DFT results

[a collision-limit estimate on ωB97M-V//PBE0-D3(BJ)] the gas-phase reaction TiCl3(NHtBu) → TiCl3 + NHtBu (remark: not checked against measurements; unsure, as CCSD(T) disagrees): log10 k_∞ (s⁻¹), upper bound, 200 °C = -14.1, log10 k_∞ (s⁻¹), upper bound, 300 °C = -8.3, log10 k_∞ (s⁻¹), upper bound, 400 °C = -4.1
[r2SCAN+rVV10] a free-standing (010) film of 7 cation layers cut from β (C2/m) Ga2O3, indexed on a 12.2 × 3.0 × 5.8 Å cell, bare (remark: not checked against measurements; it may have no barrier to the lower form; only metastable): ⟨q_Bader⟩ of cations in cation layer 7 (numbered from the higher-E_vac side) = 1.84 e
[r²SCAN] excess chlorine atom in a-Ti35Si22N43, in one cell, at the highest saddle of the easiest endless path, with nearby atoms Ti 2.28, Si 2.48, Ti 2.53, N 2.55, N 2.60, Ti 2.63, Ti 2.68 Å away (remark: a learned potential made the glass): Bader effective charge of Cl = -0.78 e, approximate partial volume of Cl = 13.8 Å3, max. displacement u_max of the host atoms (reached by Ti) = 1.14 Å
[harmonic transition-state theory on optB88-vdW//rev-vdW-DF2] the reaction H2O* + O* → 2 OH* on Al-terminated θ-CuAl2(001) (remark: the same calculation in rev-vdW-DF2 missed its lab check on barriers): log10 k_fwd (s⁻¹ per site, unit coverages) at 200 °C = 12.2, log10 k_fwd (s⁻¹ per site, unit coverages) at 300 °C = 12.3, log10 k_fwd (s⁻¹ per site, unit coverages) at 400 °C = 12.3, log10(k_rev/s⁻¹) at 300 °C, per site at unit coverages = 10.5
[HSE06] interstitial H near the interfaces of Hf0.5Zr0.5O2 on an interfacial SiO2 layer on Si(001), 6.5 Å from interface 1 into the Si, upper Si(001)–SiO2 interface, q = +1: bonded to 2 Si, q = -1: bonded to 1 Si (remark: one site in one model; a metastable level; this method missed its lab check; includes rebonding): vertical trap level E_T − E_V(Si) for charge -1 → 0 = 0.32 eV, E_rel (q: -1 → 0, after the vertical transition) = 0.36 eV, mass-weighted atomic displacement on charge capture or emission, ΔQ (0/-1) = 5.0 amu^½ Å
[r2SCAN+rVV10] Ga3≡N• dangling bond near the Si3N4/GaN(1-100) interface, 1.0 Å into the GaN from interface 2, total charge 0, reaction: N• + H2 → N-H + H (remark: one path at one site in one model; a doubtful saddle; no saddle lies above both ends; more than one step, with one saddle converged; not checked against measurements): E_a,rev = 1.02 eV
[LDA on r2SCAN+rVV10 geometries] Zr in place of Hf at the 180° domain wall on (010) in polar orthorhombic (Pca21) HfO2, with the tetragonal pattern reversed and the polar layers in register, which is locally Pbca, charge 0, defect at (0, 0, 0) of the non-polar parent's cell, one defect per 53 Å² of wall (remark: not checked against measurements): defect–domain-wall binding energy (positive = attractive) = 0.001 eV, abs(ΔE) between the two domains = 0.000 eV
[LDA] P21/c ZrO2 with 6.25% of the cations replaced by Si, -3% biaxial strain relative to the polar phase's (001) plane, lowest-energy orientation for this phase, one Zr30Si2O64 SQS cell (remark: not checked against measurements): computed bandgap (counting any defect levels) = 3.36 eV